| compound | space group | case | functional | remark | result |
|---|---|---|---|---|---|
| C | Fd-3m | Zr on C's site, in its lowest form at each charge | hybrid DFT (HSE06) | - | ΔE^f (q = 0, hydrostatic, ΔV/V0 = -1.5%) 701 meV; ΔE^f (q = 0, hydrostatic, ΔV/V0 = +1.5%) -686 meV; E_f(ε) − E_f(0) for charge state q = 0, biaxial strain ε = -2% in the (001) plane, most favorable orientation 1631 meV; E_f(ε) − E_f(0) for charge state q = 0, biaxial strain ε = +2% in the (001) plane, most favorable orientation -1621 meV; ΔE_form (-1% strain, uniaxial stress ∥ [110], q = 0, most stable orientation) 276 meV; ΔE_form (+1% strain, uniaxial stress ∥ [110], q = 0, most stable orientation) -520 meV |
| the first transition state in the aqueous oxidation of the Ga-P bond of Ga(OH)2(H2O)-PH2 (a cluster model of GaP) by H2O2 with H3O⁺ | - | 3 further explicit waters, etchant at 1 mol/L, its parts already together, multistep oxidation; at this point: 3 H transfers | B3LYP-D4/C-PCM | - | interatomic distance r(Ga-P) for the bond to the departing group 2.343 angstrom; imaginary frequency magnitude 1127 cm-1 |
| clean (111) surface of Ir | - | reaction RuCp2 → C10H9Ru* + H* (dissociative adsorption), 1.02 nm² slab cell | r²SCAN+rVV10 | not checked against measurements | ΔE_ads before reaction (negative if bound) -0.96 eV; reaction energy from separated reactants to product -1.51 eV; E_rxn at the most stable site found (product vs. separated reactants) -1.64 eV |
| 2H-MoS2 | P63/mmc | O on S's site next to Se on S's site, 2H polytype, at the measured lattice, charge 0, C1 symmetry | DFT (r2SCAN) | - | average O–Mo bond length over 3 bonds to the defect O 2.062 angstrom; net μ_spin 0 μB |
| ferroelectric orthorhombic hafnium oxide | - | complex formed by an O self-interstitial and an interstitial H atom, charge -1, at a 3-fold site of O, C1 symmetry, local vibrational mode: the 3rd highest of 3, a bend or wag of H across its bond to O | DFT (r2SCAN) | - | harm. freq. 912 cm-1; harmonic LVM frequency with the defect's ¹⁶O replaced by ¹⁸O 910 cm-1 |
| product complex of the gas-phase abstraction Ru(EtCp)(dmpd) + F → Ru(cyclo[C(CHCH3)CHCHCHCH])(dmpd) + HF | - | doublet; dmpd: 2,4-dimethylpentadienyl | PBE0-D3(BJ)//ωB97X-D3(BJ) | not checked against measurements | enthalpy change from the free reactants at 298 K -228.6 kJ/mol |
| (001)-oriented Si with an otherwise H-saturated 2×1 surface reconstruction | - | reaction F* + H* → HF(g) (recombinative desorption) at facing atoms of two dimer rows (Si-F and Si-H), periodic cell with a 2.36 nm² cross section | r²SCAN+rVV10 | not checked against measurements | reaction energy to the separated products 3.37 eV; reaction energy with the products still adsorbed 3.33 eV; desorption energy E_des of the gaseous product 0.04 eV |
| the reaction MoH2Cp2* → MoHCp2* + H* on Mo(110) precovered with 10.3 CO per nm² | - | 1.75 nm² cell | optB88-vdW//rev-vdW-DF2 | the same calculation in rev-vdW-DF2 missed its lab check on clean surfaces' barriers | TS energy shift, covered minus clean surface, gas-referenced 3.22 eV |
| CH4 on GaN(10-10) with every surface Ga bonded to one F and every surface N bonded to one H | - | undissociated, 1.01 molecules/nm² | rev-vdW-DF2//r²SCAN+rVV10 | not checked against measurements | adsorption energy, defined as E(adsorbate/surface) − E(surface) − E(free adsorbate) -0.18 eV |
| α-Al2O3 | R-3c | Ca on Al's site next to interstitial H, charge +1, spin 1/2, about C1 symmetry, nucleus: O with 4 Al at 1.87 to 2.24 Å and 1 O at 2.10 Å, with the most spin | hybrid DFT (HSE06) | - | ¹⁷O A_iso -62.5 MHz; anisotropic part b of the ¹⁷O hyperfine interaction (A∥ = a_iso + 2b) -89.7 MHz; eQV_zz/h at the ¹⁷O nucleus -9.10 MHz; asymmetry of the EFG tensor 0.36; Voronoi spin population of the atom 0.545 electrons; Ns↑ − Ns↓ in the atom's PAW sphere 0.012 electrons |
| monoclinic IGZO | P2/m | complex formed by Sn at the In position and Li at the Zn position, ordered cation arrangement, at the In site with 6 O nearest neighbours, mean distance 2.19 Å, net magnetization 1 μB in charge state +1 and 0 μB in charge state 0, metastable structure in charge state +1 | DD-r²SCAN + one-dimensional multiphonon theory with HSE06 coupling | the pair isn't bound at some charges; from an extrapolated curve; near or past the s-wave limit, so it only shows fast capture; such values missed their lab check badly, and real capture can be far faster | direct multiphonon hole capture cross-section at 300 K, charge state 0 2.1e-14 cm² |
| amorphous ternary oxide containing gallium and zinc in a mole ratio of 1 to 1 | - | Zn atom (bonded to 3 O; to 4 O without the defect; 1.62 Å from the defect) at an O vacancy (charge 0; the missing O was bonded to 1 Ga and 2 Zn; nearest metals Ga at 1.5 Å, Zn at 1.6 Å, Zn at 1.7 Å, Zn at 3.5 Å and Zn at 3.6 Å) | DFT (r2SCAN) | such values missed their lab check; a learned potential made the glass | zinc-67 quadrupolar coupling C_Q 15.9 MHz; asymmetry ηQ of the quadrupole coupling tensor 0.85 |
| amorphous oxide with a metal composition of In:Ga:Zn = 3:1:1 | - | In atom (bonded to 6 O at 2.05 to 2.38 Å), pristine structure from quench run 8 | r²SCAN with semicore states | such values missed their lab check, which had only other elements; a learned potential made the glass | ¹¹⁵In C_Q 196 MHz |
| Si2N2O | Cmc21 | Al on Si's site next to Al on Si's site, charge +1, spin 3/2, about C1 symmetry, nucleus: O with 2 Si at 1.61 to 1.65 Å, 4.16 Å from the atom with the most spin | PBEsol on HSE06 geometries | not a gapped ground state in this method | ¹⁷O A_iso -2.24 MHz; anisotropic part b of the ¹⁷O hyperfine interaction (A∥ = a_iso + 2b) -1.83 MHz; eQV_zz/h at the ¹⁷O nucleus -4.58 MHz; Voronoi spin population of the atom 0.032 electrons |
| interstitial oxygen near the interface between amorphous Al2O3 and the underlying amorphous InGaZn4O7 | - | 0.1 Å from interface 1 on the amorphous Al2O3 side, bonded to 2 O when charged +2 and to 2 Al + 3 Zn when charged -2, EF at the valence-band top of amorphous InGaZn4O7, relative to molecular O2 | hybrid DFT (HSE06) | one site in one model; not converged with the cell's size; not checked against measurements | E_f (q = 0) 1.30 eV |
| amorphous ternary oxide containing gallium and zinc in a mole ratio of 5 to 1 | - | O atom (bonded to 2 Ga and 1 Zn; 3.92 Å from the defect) at an O vacancy (charge 0; the missing O was bonded to 3 Ga; nearest metals Ga at 1.5 Å, Ga at 1.7 Å, Ga at 2.4 Å, Ga at 3.1 Å and Ga at 3.4 Å) | LAK on r²SCAN geometries | such values missed their lab check; a learned potential made the glass | NQCC C_Q for ¹⁷O 4.85 MHz |
| β-Si3N4(0001) with 6.0 NH2 and 6.0 NH per nm² | - | reaction N-H* + B(NMe2)3 → N-B(NMe2)2* + HNMe2 (first ligand exchange), 1.50 nm² cell | r²SCAN+rVV10 | - | calculated pre-reaction bandgap of the thin slab with surface states included 3.70 eV; calculated band gap Eg of the thin slab with surface states at the transition-state geometry 3.20 eV; calculated E_LUMO − E_HOMO of the thin slab after the step (surface states counted, any volatile product removed) 3.68 eV |
| Si0.5Ge0.5(100)-(2×1), with one Cl on each dimer atom | - | O atom (in O3Ru; bonded to Ru, and to Si of the surface) of reacted RuO4 (split into O2Ru (on Ge and Si), O (on Ge and Si) and O (on Si)), coverage 0.82 per nm² | PBEsol ΔSCF on r²SCAN+rVV10 geometries | not checked against measurements; one random arrangement of the alloy; other products may be lower | O 1s binding energy minus that of O bonded to Ru in gaseous RuO4 -3.14 eV |
| PbZrO3 | Pbam | interstitial Ru | DFT (r2SCAN) | a lower state may be missing; the spin is unsure | no. of unpaired e⁻ (charge +5) 3; no. of unpaired e⁻ (charge +2) 0.0; no. of unpaired e⁻ (charge +1) 1; no. of unpaired e⁻ (charge 0) 0.0; no. of unpaired e⁻ (charge -2) 0.0; no. of unpaired e⁻ (charge -4) 0.0 |
| CuAl2 | I4/mcm | randomly placed Ta atoms on Al sites, 11.9 per 100 lattice sites, or 18% of the Al sites | r²SCAN on PBEsol geometries | - | estimated relative weight of Cu states in the Fermi-level PDOS 33 %; estimated relative weight of Al states in the Fermi-level PDOS 17 %; estimated relative weight of Ta states in the Fermi-level PDOS 49 % |
| adsorbate-free 4H-SiC(11-20) | - | etch step CHF3(g) → CF2 (on 1 C and 1 Si) + F (on 1 Si) + H (on 1 C) (CHF3 breaking its C-F bond), lateral cell area of 1.07 nm² | r²SCAN+rVV10 | not checked against measurements | adsorption energy of the reactant in the initial state, negative when bound -0.46 eV; reaction energy relative to the separated reactants -3.22 eV |
| gaseous InMe(NMe2)2 | - | name: bis(dimethylamido)(methyl)indium | binary-encounter-Bethe (BEB) theory on G0W0 levels//ωB97X-D3(BJ) | not checked against measurements | electron energy at which the ionization cross section peaks 74 eV |
| w-aluminum nitride | - | Na at the Al position, charge -1, spin 1/2, about Cs symmetry, nucleus: Al with 4 N at 1.87 to 1.91 Å, 1.91 Å from the atom with the most spin | PBEsol on HSE06 geometries | the isotropic part lacks core polarization | a_iso(²⁷Al) -16.7 MHz; ²⁷Al anisotropic hyperfine constant b (A∥ = a + 2b) 0.72 MHz |
| bimolecular oxidative-addition reaction between Mo(CH2CHCHCH2)2(g) and SiH2Cl2(g) producing Mo(CH2CHCHCH2)2(SiH2Cl)Cl(g) | - | - | PBE0-D3(BJ)//ωB97X-D3(BJ) | the same calculation in ωB97M-V missed its lab check on transition metals' reaction enthalpies | ΔHr(T = 298 K) -126.9 kJ/mol |